| formula | space group | case | functional | theoretical VBM–CBM gap [eV] |
|---|---|---|---|---|
| Sc3Se2S2 | C2/m | (001) surface, 19.1 Å film | mTASK | 0.0 |